DFT results

| crystal | space group | case | theory | result |
|---|---|---|---|---|
| quartz (SiO2) | P3221 | Pt in an interstitial position (Pt_{i}), spin-polarized, total moment 0 μB at charge state +2 and 1 μB at charge state +1 | HISS | configuration coordinate displacement ΔQ for the +2/+1 transition 6.62 amu^½ Å; maximum atomic displacement between charge states +2 and +1 0.49 Å |
| monoclinic HfO2 | P21/c | F in an interstitial position (F_{i}), overall spin moment 1 μB when the defect charge is 0, 0 μB when it is -1, metastable arrangement when it is 0 | HISS | configuration coordinate displacement ΔQ for the 0/-1 transition 3.66 amu^½ Å; maximum atomic displacement between charge states 0 and -1 0.25 Å |